ZnO, V_Zn–H_i center, charge +1, spin 1, about Cs symmetry, nucleus: Zn with 4 O at 1.94 to 2.01 Å, 2.01 Å from the atom with the most spin, mean of 2 alike, the lower in isotropic coupling's size of 2 such / r²SCAN on HSE06 geometries / zinc-67 nuclear quadrupole coupling constant (NQCC): 12.7 MHz / ∫(ρ↑ − ρ↓) dV over the atom's Voronoi cell: 0.013 electrons
InGaZnO4 (P2/m), V_Zn–H_i center, Ga and Zn ordered in rows, charge 0, spin 1/2, about C1 symmetry, nucleus: Zn with 4 O at 1.97 to 2.00 Å, 2.0 Å from the atom with the most spin / r²SCAN on HSE06 geometries (remark: this charge is never the stable one) / zinc-67 nuclear quadrupole coupling constant (NQCC): 9.71 MHz / ∫(ρ↑ − ρ↓) dV over the atom's Voronoi cell: 0.006 electrons